First-principles data

PdHfF6 (space group Fm-3m) / r²SCAN / F quadrupolar asymmetry parameter ηQ 0.00
La2Co2O5 (space group Pnma) / r²SCAN+U / energy separation to the next valence band of the same spin 0.00 eV
Hf4CrZn3 (space group P4/mmm) / r²SCAN / bulk modulus B 125 GPa
C13H5Cl4N2S (space group P-1) / r²SCAN+rVV10 / bulk modulus B 13 GPa
Ca3TbTi4O12 (space group Pm) / HSE06 (remark: 4f levels left out) / computed band gap 0.00 eV
HgGaAlTe4 (space group I-4) / r²SCAN+rVV10 / NN Al–Te separation 2.63 Å / NN Ga–Te separation 2.64 Å / NN Hg–Te separation 2.83 Å
AuRh2S4 (space group Fd-3m) / r²SCAN / total DOS at the Fermi energy calculated with SOC 0.76 per eV per atom
Cu2GaF6 (space group Pnnm) / r²SCAN / second-order elastic constant C11 47.0 GPa / second-order elastic constant C12 25.2 GPa / second-order elastic constant C13 53.2 GPa / second-order elastic constant C22 82.9 GPa / second-order elastic constant C23 46.6 GPa / second-order elastic constant C33 137 GPa